First-principles data

We ran rev-vdW-DF2 on Al(CH3CH(CH2)CH3)Cp adsorbed on Al/Ni-terminated NiAl(110) and found that its shortest Al-Ni distance (adsorbate Al, surface Ni) is 2.45 angstrom, its minimum Al(ads)-Al(surf) bond distance is 2.82 angstrom, its r_max(Al–C), adsorbate-internal bonds is 2.52 angstrom and its max. C-C bond length (adsorbate) is 1.53 angstrom.